Simulation summary

formula, system, functional, remark, result
*CH3C(CH)CC(CH2)CH3 + *O → *CH3C(CH)CC(CH)CH3 + *OH on Ru(10-11), -, harmonic transition-state theory on optB88-vdW//rev-vdW-DF2, the same calculation in rev-vdW-DF2 missed its lab check on barriers, "log10 k_fwd (s⁻¹ per site, unit coverages) at 200 °C -0.3; log10 k_fwd (s⁻¹ per site, unit coverages) at 300 °C 2.1; log10 k_fwd (s⁻¹ per site, unit coverages) at 400 °C 3.8; log10 of the backward rate constant in site⁻¹ s⁻¹ at 300 °C and unit coverages 3.3"
aminated m-HfO2(001) slab carrying bridge-bonded NH2 (3.8 nm⁻²) and bridge-bonded OH (3.8 nm⁻²), "reaction N-H* + SiMe3(NMe2) → N-SiMe3* + HNMe2 (SiMe3(NMe2) = (dimethylamino)trimethylsilane), slab cell with a surface area of 1.06 nm²", r2SCAN+rVV10, not checked against measurements; the slab has a lower form, "reaction energy before product desorption, relative to the separated reactants -0.67 eV; ΔE, separated reactants → separated products -0.28 eV; desorption energy of the gaseous by-product 0.40 eV"
Si(111) terminated with one H per outermost Si atom, "etch step (*Si)3SiF + HF(g) → (*Si)2SiF2 + *SiH (HF breaking the Si-Si back bond), A = 1.15 nm² per surface cell", transition-state theory on r2SCAN+rVV10, this method missed its lab check on barriers, log10 of the rate per empty site in s⁻¹ for gas-phase reactant at 1 Torr crossing the barrier at 25 °C -20.3; log10 of the rate per empty site in s⁻¹ for gas-phase reactant at 1 Torr crossing the barrier at 250 °C -10.3; log10 of the rate per empty site in s⁻¹ for gas-phase reactant at 1 Torr crossing the barrier at 600 °C -4.9; log10 of the rate constant (s⁻¹) from the adsorbed state at 25 °C -15.4; log10 of the rate constant (s⁻¹) from the adsorbed state at 250 °C -3.7
amorphous InGaZnO4 of low density (5.24 g/cm³), "Zn atom (bonded to 3 O; 3.05 Å from the defect) at an O vacancy (charge +2; the missing O was bonded to 1 Ga and 2 Zn; nearest metals Zn at 2.1 Å, Zn at 3.1 Å, Zn at 3.3 Å, Zn at 3.4 Å and In at 3.4 Å)", r²SCAN, such values missed their lab check; a learned potential made the glass; includes a lasting rearrangement of the glass, C_Q (e²qQ/h) of ⁶⁷Zn -50.9 MHz; quadrupolar asymmetry parameter ηQ 0.79
low quartz (O2Si), "pair made of a B-on-Si substitution and a Hf-on-Si substitution (BSi–HfSi), charge -1, atom: Hf with 4 O at 1.89 to 1.95 Å, part of the defect", r2SCAN ΔSCF, "such values missed their lab check, which had only other elements; the frozen core may make Hf's shifts 10 to 20% too large", Hf 4f XPS chemical shift vs. Hf on the Si site (q = 0) -1.17 eV; initial-state Hf 4f binding-energy shift with respect to the Hf_Si defect with charge 0 -1.13 eV; final-state screening term in ΔEB(Hf 4f) relative to Hf_Si(q = 0) -0.04 eV
am-Al2O3 with a surface OH concentration of 7.2 per nm², "C atom (bonded to 3 C) of intact adsorbed benzaldehyde, coverage = 0.90/nm2", r2SCAN+rVV10, "one small patch, and a learned potential made the glass; the surface is metastable, as it has a lower form", length of the shortest carbon–carbon bond 1.40 angstrom; upper end of the C–C bond-length range 1.44 angstrom; Δz above the uppermost heavy atom of the adsorbate-free surface 0.7 angstrom
Mo(321) with adsorbed MoO, -, r2SCAN+rVV10//rev-vdW-DF2, the same calculation in rev-vdW-DF2 missed its lab check, "formation energy (reference species: Mo(s), H2O(g), H2(g)) -1.58 eV"
the Σ13 (320)[001] symmetric tilt grain boundary in rutile SnO2, -, PBEsol, not checked against measurements; may depend on the cell's size, W_sep 1.12 J/m^2